First-principles data

Compound; Symmetry; Case; Functional; Remark; Surface formation energy [J/m2]
Ti3Cu4Si2; P-62m; (10-10) surface, 15.7 Å film; PET-MAD-S 1.6 (machine-learned potential); -; 2.41
MnGe; P6/mmm; (10-10) surface, 11.6 Å film; MACE-MPA-0 (machine-learned potential); -; 1.18
Sc-Pt-Au compound Sc5PtAu4; P4/mmm; (101) facet, 6.6 Å film; r2SCAN meta-GGA; -; 1.48
Ba-Ag compound Ba5Ag; P4/mmm; (110) facet, 11.7 Å film; DFT (PBEsol); -; 0.37
ReO3-type calcium hexafluorozirconate; -; (001) facet, 12.8 Å film; N12; doubtful: it includes the strain energy of another functional's geometry; 0.29
V-Mo compound V4Mo5; I4/mmm; (110) facet, 12.9 Å film; r2SCAN+SOC; doubtful: it includes the strain energy of another functional's geometry; 2.85
Sr-Ni compound Sr2Ni3; Immm; (100) facet, 6.3 Å film; HISS; doubtful: it includes the strain energy of another functional's geometry; 0.73
MgTi3O6 (magnesium titanium oxide); R-3; (11-20) facet, 10.3 Å film; HSE06 hybrid DFT; -; 1.17
ScAgSe2 (scandium silver selenide); P212121; (100) facet, 6.0 Å film; r2SCAN+D3(BJ); doubtful: it includes the strain energy of another functional's geometry; 0.81
ordered Sn0.2Ge0.8S0.4Te0.6; R3m; (11-20) facet, 4.1 Å film; HSE06 hybrid DFT; doubtful: it includes the strain energy of another functional's geometry; 0.14
TiCu2Ga; Fm-3m; (110) surface, 4.2 Å film; r2SCAN+D3(BJ)-ATM; -; 1.94
Ru-Pd-Ga compound RuPdGa2; P4/mmm; (110) facet, 8.6 Å film; mBEEF; doubtful: it includes the strain energy of another functional's geometry; 1.34
AlB2N2P; I-4m2; (100) facet, 8.9 Å film; PET-OMat-S (machine-learned potential); -; 1.29
YScAs (yttrium scandium arsenide); P4/nmm; (100) facet, 10.2 Å film; DFT (PBEsol); -; 1.34
Co-Ni-Cu-Al compound CoNiCu3Al5; P4mm; (110) facet, 8.2 Å film; HSE06 hybrid DFT; doubtful: it includes the strain energy of another functional's geometry; 1.37
LiZrRhPb; F-43m; (110) surface, 11.5 Å film; PET-OMat-S (machine-learned potential); -; 1.24
ordered Sc0.2In0.8N; Cm; (010) facet, 7.0 Å film; r2SCAN+D3(BJ)-ATM; -; 1.69
Ca3SiO4Br2; P-1; (110) surface, 8.8 Å film; GAM; doubtful: it includes the strain energy of another functional's geometry; 0.53
ordered PbSe0.8Te0.2; Immm; (100) facet, 8.7 Å film; PET-OMat-S (machine-learned potential); -; 0.22
Th-Ni-Al compound ThNiAl; P-62m; (10-10) facet, 6.0 Å film; MACE-MPA-0 (machine-learned potential); -; 1.35
ordered Mg0.4Zn0.6S0.2Se0.8; Cm; (010) facet, 8.1 Å film; MS1; doubtful: it includes the strain energy of another functional's geometry; 0.42
CaNi4Ge6; I-42m; (001) surface, 13.1 Å film; MACE-MPA-0 (machine-learned potential); -; 0.82
ordered In0.6Ga0.4P; Imm2; (010) facet, 10.1 Å film; WC; doubtful: it includes the strain energy of another functional's geometry; 0.73
V9Ir; C2/m; (010) surface, 8.4 Å film; r2SCAN+rVV10; -; 3.13